Crystal & System & Theory & Length of the P-H bond before it breaks [Å] \\
\hline
H-covered InP(001)-2×2 & reaction H* → H(g) (desorption of a radical) at a surface P atom, one H on each dimer, 1.39 nm² cell & r2SCAN+rVV10 & 1.42 \\